Computed values

SrCdGa3 in I-4m2 / r2SCAN / interband ε_2 at 0.5 eV 36 / interband ε_2 at 0.75 eV 25 / interband ε_2 at 1 eV 20 / interband ε_2 at 1.25 eV 22 / interband ε_2 at 1.5 eV 20 / interband ε_2 at 2 eV 34
Ir6Ga3Sn2B2 in P-62m / r2SCAN / interband ε_2 at 0.5 eV 35 / interband ε_2 at 0.75 eV 41 / interband ε_2 at 1 eV 37 / interband ε_2 at 1.25 eV 34 / interband ε_2 at 1.5 eV 19 / interband ε_2 at 2 eV 16
Ba2ScGeO6 in Fm-3m / r2SCAN / interband ε_2 at 3 eV 0.01 / interband ε_2 at 5 eV 0.00
Mg6RhPd2 in P-3m1 / r2SCAN / interband ε_2 at 3 eV 8.4 / interband ε_2 at 5 eV 4.0
CaIrSn in P-62m / r2SCAN / interband ε_2 at 3 eV 9.9 / interband ε_2 at 5 eV 7.0
Sc2PdGa in Fm-3m / r2SCAN / interband ε_2 at 0.5 eV 15 / interband ε_2 at 0.75 eV 7.7 / interband ε_2 at 1 eV 6.3 / interband ε_2 at 1.25 eV 8.2 / interband ε_2 at 1.5 eV 8.4 / interband ε_2 at 2 eV 7.9
SrEuMnO4 in I4mm / r2SCAN+U / interband ε_2 at 3 eV 1.3 / interband ε_2 at 5 eV 5.4
BaCu12Si6 in R-3m / r2SCAN / interband ε_2 at 3 eV 13 / interband ε_2 at 5 eV 6.2
Sr2InGe in Amm2 / r2SCAN / interband ε_2 at 0.5 eV 1.4 / interband ε_2 at 0.75 eV 6.2 / interband ε_2 at 1 eV 7.8 / interband ε_2 at 1.25 eV 12 / interband ε_2 at 1.5 eV 14 / interband ε_2 at 2 eV 18
KIrIn3 in Pm-3m / r2SCAN / interband ε_2 at 3 eV 12 / interband ε_2 at 5 eV 4.8
YPd5Ge in P4/mmm / r2SCAN / interband ε_2 at 3 eV 13 / interband ε_2 at 5 eV 8.4
CaLa3Mg4 in Pmmm / r2SCAN / interband ε_2 at 3 eV 9.1 / interband ε_2 at 5 eV 4.1
Ti6CuC4 in Cmcm / r2SCAN / interband ε_2 at 3 eV 16 / interband ε_2 at 5 eV 10
K2CdSb2 in C2/m / r2SCAN+rVV10 / interband ε_2 at 3 eV 12 / interband ε_2 at 5 eV 5.7
Y4GePTe2 in P2/m / r2SCAN+rVV10 / interband ε_2 at 3 eV 8.5 / interband ε_2 at 5 eV 10
Bi3Te2Se2 in C2/m / r2SCAN+rVV10 / interband ε_2 at 3 eV 23 / interband ε_2 at 5 eV 3.0
Er3AlC in Pm-3m / r2SCAN / interband ε_2 at 0.5 eV 28 / interband ε_2 at 0.75 eV 21 / interband ε_2 at 1 eV 17 / interband ε_2 at 1.25 eV 15 / interband ε_2 at 1.5 eV 13 / interband ε_2 at 2 eV 14
HfIr3 in Pm-3m / r2SCAN / interband ε_2 at 3 eV 24 / interband ε_2 at 5 eV 16
SrTaIr2Al in I-4m2 / r2SCAN / interband ε_2 at 3 eV 13 / interband ε_2 at 5 eV 8.5
LaPdGe in P-6m2 / r2SCAN / interband ε_2 at 0.5 eV 39 / interband ε_2 at 0.75 eV 25 / interband ε_2 at 1 eV 14 / interband ε_2 at 1.25 eV 12 / interband ε_2 at 1.5 eV 17 / interband ε_2 at 2 eV 10
Sr2NiIrGa4 in Amm2 / r2SCAN / interband ε_2 at 0.5 eV 63 / interband ε_2 at 0.75 eV 49 / interband ε_2 at 1 eV 32 / interband ε_2 at 1.25 eV 26 / interband ε_2 at 1.5 eV 21 / interband ε_2 at 2 eV 11
BaAg2Sn2 in C2/m / r2SCAN / interband ε_2 at 3 eV 9.6 / interband ε_2 at 5 eV 6.6
Ag3TiS4 in P-43m / r2SCAN+rVV10 / interband ε_2 at 0.5 eV 2.9 / interband ε_2 at 0.75 eV 0.28 / interband ε_2 at 1 eV 0.00 / interband ε_2 at 1.25 eV 0.04 / interband ε_2 at 1.5 eV 1.6 / interband ε_2 at 2 eV 0.84
Zr2RuSi2 in C2/m / r2SCAN / interband ε_2 at 0.5 eV 42 / interband ε_2 at 0.75 eV 43 / interband ε_2 at 1 eV 30 / interband ε_2 at 1.25 eV 25 / interband ε_2 at 1.5 eV 19 / interband ε_2 at 2 eV 20